Calculated properties

ωB97M-V//ωB97X-D3(BJ) gives the gas-phase oxidative addition TaHCp2 + HF → TaH2Cp2F (remark: this method missed its lab check on activation energies; strong spin-orbit coupling is left out) an activation enthalpy ΔH‡ at 298 K for the singlet pathway from isolated reactants of -16.3 kJ/mol.
r2SCAN gives an O atom (bonded to 1 In and 3 Zn; 3.00 Å from the defect) at interstitial H (charge -1; as H on metal; nearest metals In at 1.8 Å, Zn at 1.8 Å, Zn at 2.8 Å, Zn at 2.9 Å and Zn at 3.0 Å) in amorphous In-Zn oxide (In:Zn = 1:5) (remark: such values missed their lab check; a learned potential made the glass; usually not the lowest form at this charge) a C_Q(¹⁷O) of 2.11 MHz and a quadrupole asymmetry parameter η of 0.39.
HSE06 predicts that an O vacancy whose neighbors include 2 N in place of 2 O, near the interface of a-SiO$_2$ on a-InGaZnO$_4$ (0.8 angstroms inside the InGaZnO$_4$ (amorphous) from interface 1) (remark: one site in one model; a lower structure may be missing; involves a charge at which two N have bonded as N2 or its anion; includes a wider rearrangement of the stack; an unsure charge correction; not checked against measurements) has a passivation energy E$_{pass}$ with N$_2$ and O$_2$ molecules as atom reservoirs, negative for exothermic, at mid-gap E$_F$ of amorphous InGaZnO$_4$ of 4.49 eV.
LAK on r2SCAN geometries predicts that lead-doped 3C-SiC (F-43m) with [Pb_C] = 7.6×10²⁰ cm⁻³ (1.56% of that sublattice) (periodic dopants in the neutral charge state, lattice vectors of the r2SCAN-relaxed undoped host, spin-orbit effects omitted) (remark: not checked against measurements) has an impurity scattering potential for electrons (rms matrix element times cell volume) at q = 1.44 Å⁻¹ and 0.00 eV from the conduction band edge of 160 eV Å³.
r2SCAN gives an O atom (bonded to 2 In and 1 Ga; 3.79 Å from the defect) at interstitial H (charge -1; as H on metal; nearest metals Zn at 1.8 Å, In at 1.8 Å, Zn at 3.2 Å, Ga at 3.4 Å and Ga at 3.7 Å) in amorphous In-Ga-Zn oxide (In:Ga:Zn = 4:1:1) (remark: not checked against measurements; a learned potential made the glass; usually not the lowest form at this charge; includes a lasting rearrangement of the glass; without the cell's charged background, about 0.2 eV higher per unit of positive charge; with the core hole its sign may differ) an initial-state O 1s binding energy relative to the average for oxygen in the defect-free film of -0.34 eV and an initial-state O 1s core-level shift (CLS) from the same atom's binding energy in the pristine structure of -0.10 eV.
r2SCAN+rVV10 on r2SCAN geometries predicts that an extra Ni atom in amorphous ZrO2 (charge +3, Fermi level at mid-gap, mean over cells' lowest sites) (remark: not checked against measurements; a learned potential made the glass) has an E$_{sol}$ (ref. bulk Ni) of 1.22 eV and a solution energy referenced to the isolated Ni atom of -3.63 eV.
r2SCAN predicts that C migration by the interstitial mechanism in Au (space group Fm-3m) (remark: this method missed its lab check on diffusivities) has a classical energy barrier to three-dimensional migration (no ZPE) of 0.57 eV and an E$_m$ (3D diffusion, with ZPE) of 0.53 eV.
PBEsol on HSE06 geometries gives Ga on Sn's site next to interstitial H in rutile SnO2 (space group P42/mnm) (charge +1, spin 1/2, about C1 symmetry, nucleus: Sn with 6 O at 2.03 to 2.22 Å, 4.9 Å from the atom with the most spin) (remark: the isotropic part lacks core polarization) an a$_{iso}$(¹¹⁹Sn) of 13.5 MHz and a ¹¹⁹Sn dipolar hyperfine coupling T (A∥ = a$_{iso}$ + 2T) of -0.41 MHz.
r2SCAN predicts that the C-Al pair (C$_\text{i}$–Al$_\text{Si}$) in 4H-silicon carbide (4H structure, charge state -1, at the silicon site coordinated by 4 C at 1.88 to 1.89 Å and the carbon site coordinated by 4 Si at 1.88 to 1.90 Å) has a Bader atomic charge at a single Si site (distance to defect centre: 3.7 Å) of 2.74 e, a Bader atomic charge at a single C site (distance to defect centre: 3.7 Å) of -2.74 e, a Bader atomic charge at a single C site (distance to defect centre: 3.9 Å) of -2.72 e and a Bader atomic charge at a single Si site (distance to defect centre: 3.9 Å) of 2.74 e.
r2SCAN molecular dynamics gives one impact of a neutral 25 eV Ar atom on β-Si$_3$N$_4$(0001) with 6.0 NH$_2$ and 6.0 NH groups per nm², Cl-substituted at 4.0 NH$_2$ sites per nm² (impinging normally, impact parameters 1.45 Å (Cl, 0.3 Å above the top) and 1.65 Å (H, 0.8 Å below the top), slab 0 K) (remark: one trajectory, not a mean) a kinetic energy of the remaining atoms at the end of the simulation (495 fs) of 3.26 eV, an end-of-run PE gain (after 495 fs) of 3.67 eV and an energy extracted by the damping forces emulating the rest of the solid over the whole 495 fs run of 15.97 eV.
RPBE//r2SCAN+rVV10 gives the etch step (*Si)2(*SiCl)SiCl + Cl(g) → (*Si)2SiCl2 + *SiCl• (Cl• breaking the Si-Si dimer bond; biaxially strained by -2%) on (2×1) Si(100) with Cl on every dimer atom, one each (lateral cell area of 1.14 nm²) (remark: not checked against measurements; without the halogen atom's spin-orbit coupling) an adsorption energy before reaction (negative if bound) of -0.14 eV and a product energy with respect to the separated reactants of -0.51 eV.
PBEsol predicts that the band of the up-and-down vibration of H bonded to three Rh (mixed with the in-plane vibration of H bonded to three Rh; one mode per cell) at the reacting site after the step SiH2Cl* → SiH2* + Cl* (earlier: SiH2Cl2 dissociates at its bond to Cl) on Rh(111) with no preadsorbed species (lateral cell size 1.0 nm²) (remark: not checked against measurements; the product may have lower forms) has an IR band intensity per simulation cell (electric field along the surface normal) of 0.0 km/mol.
LAK on r2SCAN geometries predicts that an O atom (bonded to 1 In, 2 Ga and 1 Zn; 2.79 Å from the defect) at an O vacancy holding one H (charge +1; as H on metal; the missing O was bonded to 1 In and 2 Ga; nearest metals Ga at 1.8 Å, In at 2.3 Å, Zn at 2.8 Å, Zn at 2.8 Å and Zn at 3.1 Å) in amorphous oxide with a metal composition of In:Ga:Zn = 1:2:1 (remark: such values missed their lab check; a learned potential made the glass) has a C_Q(¹⁷O) of 2.08 MHz.
TASK gives an O vacancy with added 2 H near the interface of SiO2 on the polar faces of 4H-SiC (depth 3.1 Å in a-SiO$_2$ from interface 1, on Si-face 4H-SiC (0001)) (remark: one site in one model; one charge is only metastable; its depth differs with its charge; the same calculation in HSE06 missed its lab check) a (+2/0) charge transition level above the VBM of 4H-SiC of -0.08 eV.
PBEsol predicts that Ti-doped t-Hf$_{0.75}$Zr$_{0.25}$O$_2$ (P42/nmc, 6.25% Ti on cation sites) (cell and ions relaxed to zero stress, single Hf$_{23}$Zr$_7$Ti$_2$O$_{64}$ SQS cell) (remark: the same calculation in r2SCAN+rVV10 missed its lab check; the tetragonal cell is distorted, and is tetragonal only on average; the cell is held, and may deform if free; linear only in small fields) has a direction-averaged clamped-strain static permittivity of 52.5, an ε$_{min}$^S (static, smallest principal value) of 20.4, an intermediate principal value of the clamped static dielectric tensor of 55.4 and a largest principal static dielectric constant at fixed strain of 81.9.
rev-vdW-DF2 predicts that CH$_3$CHOH on PF$_3$-precovered Ir(111) (2.9 PF$_3$/nm²) (simulation cell of 1.03 nm² in the surface plane) (remark: this method missed its lab check on clean surfaces) has a reaction energy to form it from the gases CH$_4$, H$_2$O and H$_2$ of 1.06 eV and a change in E$_{ads}$ with respect to the pristine surface (positive = less strongly bound) of -0.08 eV.
r2SCAN-D4//ωB97X-D3(BJ) gives the gas-phase protolysis Pt(acac)2 + (CH3)3CNH2 → Pt((CH3)3CNH)(acac) + Hacac (Hacac: acetylacetone (enol), acac: acetylacetonate) (remark: the same calculation in ωB97M-V missed its lab check on activation energies; the saddle lies below the separated products) an activation enthalpy ΔH‡ at 298 K for the singlet pathway from isolated reactants of 74.5 kJ/mol.
HISS predicts that an As dangling bond (backed by one Al, one Ga and one In) with Se in place of the As near the interface of Al2O3 on As-terminated In0.5Ga0.5As(001) (in In$_{0.5}$Ga$_{0.5}$As, 0.8 Å from the lower As-terminated In$_{0.5}$Ga$_{0.5}$As(001)/Al$_2$O$_3$ interface (no. 2)) (remark: one site in one model; shallow levels aren't counted) has a stable charge state across the In$_{0.5}$Ga$_{0.5}$As band gap of 0.00 e.
ωB97M-V//ωB97X-D3(BJ) predicts that the gas-phase dissociative ionization e⁻ + Cu(nacnac)(N2) → Cu(nacnac)⁺ + N2 + 2 e⁻ (nacnac: N,N'-dimethyl-2,4-pentanediiminato) (remark: not checked against measurements) has a thermodynamic threshold energy at 0 K of 7.10 eV.
r2SCAN gives a Zn atom (bonded to 5 O; to 4 O without the defect; 3.83 Å from the defect) at an O vacancy holding one H (charge -1; as H on metal; the missing O was bonded to 3 Ga; nearest metals Ga at 1.8 Å, Ga at 1.8 Å, Ga at 2.5 Å, Ga at 3.4 Å and Ga at 3.7 Å) in a-GaZnO (Ga:Zn = 5:1) (remark: such values missed their lab check; a learned potential made the glass; metals trap two of the electrons) a ⁶⁷Zn quadrupole coupling constant (C_Q) of 18.2 MHz and a quadrupole asymmetry parameter η of 0.21.
DD-PBE0 on HSE06 geometries predicts that the In-Ca pair (In$_\text{Ga}$–Ca$_\text{Ga}$) in α-gallium(III) nitride (charge 0, spin 1/2, about C1 symmetry, nucleus: Ga with 4 N at 1.93 to 1.96 Å, 1.96 Å from the atom with the most spin) has a C$_Q$(⁶⁹Ga) of 20.7 MHz and a net spin within the atom's Voronoi cell of -0.007 electrons.
r2SCAN predicts that the H-La pair (H$_\text{i}$–La$_\text{Hf}$) in monoclinic hafnia (space group P2$_1$/c) (charge -2, C1 symmetry, local vibrational mode: the highest of 3) has a harmonic vibrational frequency of 1364 cm-1, a harmonic vibrational frequency (96-site supercell, single k-point) of 1345 cm-1 and a harmonic frequency with the defect's H replaced by D of 982 cm-1.
HSE06+D3(BJ)//r2SCAN+rVV10 predicts that Al/1T-HfS$_2$ monolayer (single adatom) (remark: the same calculation in r2SCAN+rVV10 missed its lab check on metal adatoms; the program warned about an electronic state; may depend on the cell and k-mesh) has an atomic adsorption energy with respect to the isolated atom (negative means binding) of -2.396 eV.
r2SCAN gives a Ga atom (bonded to 4 O; 4.00 Å from the defect) at an O vacancy with one H 2.8 Å away (charge -1; as H on metal; the missing O was bonded to 2 Ga and 1 Zn; the metals nearest to the vacant site are Ga at 1.5 Å, Zn at 1.9 Å, Ga at 2.1 Å, Zn at 3.3 Å and Ga at 3.4 Å) in a-GaZnO (Ga:Zn = 1:1) (remark: such values missed their lab check; a learned potential made the glass; metals trap two of the electrons) a ⁷¹Ga quadrupole coupling C_Q (eQV_zz/h) of -10.1 MHz and a quadrupole asymmetry parameter η of 0.51.
RPBE on r2SCAN geometries predicts that Rh diffusion by exchange with a vacancy in titanium diboride (space group P6/mmm) (substitutional on the Ti site, paired with V_Ti) (remark: the same calculation in r2SCAN missed its lab check; may not be converged with the cell's size) has an extrinsic diffusion activation energy (fixed vacancy concentration) of 4.59 eV.
LDA gives rock-salt MgO with 4 Sc for Mg and 2 Mg vacancies in 16 formula units (lowest arrangement found, stress-free, space group C2/m, pseudocubic axes a ≤ b ≤ c, single domain at 0 K and fixed strain) (remark: not checked against measurements; r2SCAN+rVV10 misses the rise in permittivity seen in real (Be,Mg)O films) a differential permittivity along b averaged over fields from −1 to +1 MV/cm of 13.0, a P$_{ind}$ along b at 1 MV/cm of 1.06 μC/cm2 and an ESD at 1 MV/cm along b of 0.53 J/cm³.
optB86b-vdW on r2SCAN geometries predicts that Cd diffusion by exchange with a vacancy in molybdenum mononitride (space group Pnma) (Mo-site substitution plus Mo vacancy, b < c < a cell convention) (remark: not checked against measurements; the perfect host can distort, which makes this less sure; a structure wasn't relaxed in its final electronic state; activation energies built on it missed their lab check) has a diffusion barrier along [010] of 3.29 eV, an upper estimate of the hopping barrier for two-dimensional migration within the (100) plane of 3.41 eV, an upper bound on the migration barrier for three-dimensional diffusion of 3.72 eV and a peak energy of the highest impurity–vacancy exchange step, measured from the most strongly bound impurity–vacancy pair of 0.36 eV.
r2SCAN gives an In atom (bonded to 5 O; 3.71 Å from the defect) at an O vacancy (charge 0; the missing O was bonded to 3 In and 1 Zn; nearest metals In at 2.0 Å, In at 2.2 Å, In at 2.5 Å, Zn at 3.3 Å and In at 3.5 Å) in amorphous In-Zn oxide (In:Zn = 5:1) (remark: such values missed their lab check, which had only other elements; a learned potential made the glass; it may ionize in a larger cell; the sign means little, as η is near 1) a C_Q(¹¹⁵In) of 117 MHz and a quadrupole asymmetry parameter η of 0.98.
r2SCAN predicts that the Co-P complex formed by replacing two Cu atoms with one Co and one P in copper (space group Fm-3m) (separated by 4.38 Å, their lattice sites by 4.37 Å, 2 host atoms adjacent to both, 108-site supercell) (remark: this method missed its lab check on indium's pairs in Cu and Ag; a lower filling of the d orbitals may be missing) has an E$_b$ (positive if bound) of 0.009 eV.
harmonic transition-state theory on r2SCAN+rVV10//rev-vdW-DF2 predicts that (CH₃)₂NNH₂* dissociation to CH₃N(CH₂)NH₂* and H* on the Mo(110) surface at a Cp precoverage of 2.3 nm⁻² (1.75 nm² cell) (remark: the same calculation in rev-vdW-DF2 missed its lab check on clean surfaces' barriers; may be too fast, as any rise to the separated fragments isn't counted) has a log₁₀ of the forward rate constant k$_f$ (s⁻¹) at 200 °C of 9.9, a log₁₀ of the forward rate constant k$_f$ (s⁻¹) at 300 °C of 10.3 and a log₁₀ of the forward rate constant k$_f$ (s⁻¹) at 400 °C of 10.6.
r2SCAN predicts that an O atom (bonded to 1 In and 2 Ga; 2.75 Å from the defect) at an O vacancy (charge 0; the missing O was bonded to 2 Ga and 2 Zn; nearest metals Zn at 1.5 Å, Ga at 1.5 Å, Zn at 2.3 Å, Ga at 2.3 Å and Ga at 3.5 Å) in amorphous oxide with a metal composition of In:Ga:Zn = 1:3:2 (remark: not checked against measurements; a learned potential made the glass; with the core hole its sign may differ) has an initial-state O 1s binding energy relative to the average for oxygen in the defect-free film of -0.12 eV and an initial-state O 1s core-level shift (CLS) from the same atom's binding energy in the pristine structure of -0.24 eV.
r2SCAN with a full core hole gives an O atom (neighbours In at 2.09 Å (which has 6 O), In at 2.10 Å (6 O), In at 2.23 Å (6 O)) in amorphous oxide with a metal composition of In:Ga:Zn = 5:1:6 (defect-free quenched configuration #6, spectral broadening 1 eV, measured ZnO peak used as the energy calibration standard) (remark: not checked against measurements; a learned potential made the glass) a cross section at the 1st of 4 maxima in the O K-edge NEXAFS spectrum of 1.01 Mb, a maximum cross-section σ$_{max}$ of O K-edge absorption peak 2 of 4 of 0.68 Mb, an absolute height of the 3rd of 4 oxygen K-edge absorption peaks of 0.83 Mb and an O K-edge XAS intensity at the top of peak 4 of 4 (as a cross section) of 0.44 Mb.